formula & space group & system & theory & average distance from each atom to its closest neighbor [angstrom] & shortest In–neighbor distance in the first coordination shell [angstrom] & maximum first-shell bond length around indium [angstrom] \\
\hline
In2GaN3 & Cm, monoclinic & (010) biaxial strain, ε_∥ = -1.5%, ε_⊥ = 0 & DFT-PBEsol & 2.011 & 2.097 & 2.166 \\